First-principles data

formula & space group & case & functional & remark & result \\
\hline
CO2(a) → CO(a) + O(a) on the Al-terminated (001) face of θ-CuAl2 & - & - & harmonic transition-state theory on r2SCAN+rVV10//rev-vdW-DF2 & the same calculation in rev-vdW-DF2 missed its lab check on barriers; the surface itself rearranges; the saddle is mainly another motion than the bond's breaking & lg(k_fwd/s⁻¹) at 200 °C 6.9; lg(k_fwd/s⁻¹) at 300 °C 8.0; lg(k_fwd/s⁻¹) at 400 °C 8.7; log10 of the site-normalized backward rate constant in s⁻¹ at unit coverages, 300 °C 2.8; log10 of the reactive uptake coefficient per gas-surface collision at T = 300 °C 0.0 \\
gaseous NiCl2(SMe2)⁺ & - & doublet, cation of: dichloro(dimethyl sulfide)nickel & ωB97X-D3(BJ) & a ground state's spin is unsure & Hirshfeld charge on Ni 0.37 e; Hirshfeld charge per Cl atom -0.06 e; Hirshfeld charge on the dimethyl sulfide ligand 0.74 e; spin population (Hirshfeld) of the nickel atom 1.09; Hirshfeld spin population ρ_spin of each Cl 0.09; Hirshfeld spin population on the dimethyl sulfide ligand -0.26 \\
surface reaction CH3C(O)NC(ads) + O(ads) → CH2C(O)NC(ads) + OH(ads) on Ru(10-15) & - & - & RPBE//rev-vdW-DF2 & the barrier may be too low, as DFT didn't follow the whole path & activation energy relative to the separately adsorbed reactants 1.64 eV \\
gaseous tetrakis(tert-butoxo)titanium (Ti(OtBu)4) & - & O atom (bonded to C and Ti; one of 4 alike), in the isolated-molecule limit & PBEsol ΔSCF on r2SCAN+rVV10 geometries & - & O 1s photoelectron peak position on a vacuum-referenced binding-energy scale calibrated with one experimental line 536.28 eV; O 1s BE shift from O with 2 bonded H neighbors in H2O vapor -3.62 eV \\
clean TiN(100) slab & - & C atom (in C6H18N3Sn; bonded to 3 H and N; one of 6 alike) of reacted Sn(NMe2)4 (split into C6H18N3Sn (on Ti) and C2H6N (on Ti)), coverage = 0.86/nm2 & PBEsol ΔSCF on r2SCAN+rVV10 geometries & not checked against measurements; other products may be lower; the hole is probably overscreened in this small cell & C 1s binding energy shift with respect to C bound to 3 H and one N in gas-phase TDMASn after adding the work function of the adsorbate-free surface -2.02 eV \\
an adatom of Se on free-standing monolayer 1T-SnSe2 & - & - & HSE & one charge is never the lowest in HSE06 (negative U); such values missed their lab check & E(2+/+) - E_VBM 0.48 eV; E_CBM - E(2+/+) 1.04 eV; vacuum-referenced (+2/+1) charge transition level -6.10 eV; E(+/0) - E_VBM 0.39 eV; donor ionization energy (+/0) 1.13 eV; vacuum-referenced (+1/0) charge transition level -6.19 eV \\
Ge & Fd-3m & 1/2[1-10](111) slip, shuffle set, 3% tensile strain normal to the slip plane, including work against the constant normal stress & r²SCAN & not checked against measurements & γ_us (normal and lateral relaxation) 1361 mJ/m²; fractional slip displacement at the energy maximum, with lateral as well as normal relaxation 0.5 \\
Pt & Fm-3m & unsupported Ø 1.48 nm nanowire with [100] axial orientation, made, 45 atoms per period & GGA-PBEsol & - & fraction of bulk bonds broken in the ideal cut (bond cutoff 3.32 Å) 19 %; fraction of atoms with CN < CN_bulk in the ideal bulk-truncated structure 53 % \\
hexagonal GaN & - & manganese interstitial (Mn_i) & r²SCAN & a lower state may be missing & local magnetic moment on the Mn atom in charge state +1, within its PAW sphere 3.42 μB; local magnetic moment on the Mn atom in charge state 0, within its PAW sphere 2.71 μB \\
OH-terminated amorphous HfO2 (6.7 OH nm⁻²) & - & reaction O-H* + HfI4 → O-HfI3* + HI at a full inhibitor layer of ethanol (bound by EtOH + OH* → C2H5O* + H2O; 5.9 per nm²), less one molecule per cell,, 1.19 nm² supercell & rev-vdW-DF2//r2SCAN+rVV10 & not checked against measurements; a lower path may exist; an unconfirmed saddle; one patch of a glass that a learned potential made & transition-state energy relative to the separated reactants 0.87 eV; E_TS − E_IS, with the adsorbed state as initial state (IS) 1.55 eV; ΔE_TS, inhibited minus uninhibited surface, each at its best site 2.60 eV \\
one W atom on free-standing monolayer 1H-MoS2 with one S vacancy in the upper face, at 2% biaxial tension & - & - & HSE06+rVV10 on r2SCAN+rVV10 geometries & the same calculation in r2SCAN+rVV10 missed its lab check & E_ads at the most favorable site, referenced to the isolated atom, positive for binding 5.45 eV; transition-state energy for penetration relative to the free atom -3.20 eV; energy change from an adatom on the pristine sheet to the most stable site -1.13 eV; energy difference between the penetration transition state and an adatom on the pristine sheet, positive if the transition state is higher 1.11 eV \\
OH-terminated amorphous SiO2 (4.1 OH nm⁻²) & - & reaction O-H* + Ru(EtCp)(NC4H4) → O-Ru(EtCp)* + pyrrole (Ru(EtCp)(NC4H4) = (ethylcyclopentadienyl)(pyrrolyl)ruthenium), 1.45 nm² supercell & rev-vdW-DF2//r2SCAN+rVV10 & r2SCAN+rVV10 missed its lab check on barriers; a lower path may exist; one patch of a glass that a learned potential made; the slab has a lower form & E_TS − E_IS, with the adsorbed state as initial state (IS) 1.03 eV; transition-state energy relative to the separated reactants -0.41 eV \\